Formula & Space group & System & Method & Cell volume per atom [Å³ per atom] \\
\hline
La$_4$Y$_3$AlO$_{12}$ & No. 2 & -1.2% biaxial strain in the (100) plane & DFT-PBEsol & 13.8 \\